{"formula": "near-interface O interstitial in the o-Hf0.5Zr0.5O2(100)/a-SiO2 stack", "case": "0.4 Å into the orthorhombic Hf0.5Zr0.5O2 from interface 2, bonded to 1 Hf + 1 Si + 1 Zr at charge +2, bonded to 1 Hf + 1 Si + 1 Zr at charge -2", "xc": "r2SCAN", "remark": "one site in one model; its rebonding leaves an atom further out short of a bond; the defect moves or rebonds away from this site; its depth differs with its charge; the same calculation in HSE06 missed its lab check", "position of the +2/+1 level above the valence-band top of orthorhombic Hf0.5Zr0.5O2 [eV]": 0.37}
{"formula": "O vacancy with 2 N in place of 2 O beside it near the interface of orthorhombic Hf0.5Zr0.5O2(100) on amorphous Al2O3", "case": "0.0 Å into the amorphous Al2O3 from interface 1", "xc": "TASK", "remark": "one site in one model; the defect moves or rebonds away from this site; includes a wider rearrangement of the stack; the same calculation in HSE06 missed its lab check", "position of the 0/-1 level above the valence-band top of orthorhombic Hf0.5Zr0.5O2 [eV]": 4.58, "position of the -1/-2 level above the valence-band top of orthorhombic Hf0.5Zr0.5O2 [eV]": 4.33}